Crystal; Method; Remark; Young's modulus [GPa]
melt-quenched amorphous Zr0.48Ta0.33Cu0.19; r2SCAN; a learned potential made the glass; 73.913